Ga2Ni3Sc (space group No. 194) by PBEsol → incompressibility 150 GPa
AsBaCuOSr (space group No. 2) by PBEsol → incompressibility 58 GPa
Li2ScSe4Y (space group No. 10) by r2SCAN → incompressibility 47 GPa
OsTl2 (space group Fddd) by PET-OMAD-S (machine-learned potential) (remark: doubtful) → incompressibility 77 GPa
Ag2NiSiTe4 (space group I-42m) by MACE-MPA-0 (machine-learned potential) → incompressibility 45 GPa
CaFe4LaSi4 (space group No. 123), constrained to the CaLaFe4Ge4 lattice by r2SCAN → incompressibility 50 GPa
MgHgCdTe3 (space group P3m1) by PET-OMAD-S (machine-learned potential) → incompressibility 38 GPa
Rb2CaCl2I2 (space group I4/mmm) by r2SCAN → incompressibility 17 GPa
Ta5VCoSb (space group Pmm2) by r2SCAN → incompressibility 192 GPa
HgZr2Mo (space group P4/mmm) by PET-OMat-S (machine-learned potential) → incompressibility 103 GPa
HfMo5 (space group Cmmm) by PBEsol → incompressibility 243 GPa
Cr8Hf2TaV (space group No. 115) by MACE-MPA-0 (machine-learned potential) → incompressibility 178 GPa